First-principles data

## ordered Li2Ba0.5Sr0.5 in P6_3mc, no. 186
DFT (r2SCAN) results
calculated VBM–CBM gap: 0.00 eV

## CrNaCl3 in C222_1, no. 20
r²SCAN+U+rVV10 results
calculated lowest direct bandgap: 1.19 eV

## Ru3Ti3SiP2 in P-62m, no. 189
DFT (PBE) results
calculated density: 7.06 g cm⁻³
energy relative to the most stable decomposition products: 5 meV atom⁻¹
cohesive energy E_c: 6.29 eV/atom
total density of states (TDOS) at E_F: 0.69 per eV per atom

## Ni3Nb2Sb3 in Imm2, no. 44
DFT (r2SCAN) results
atomic volume: 19.2 A^3/atom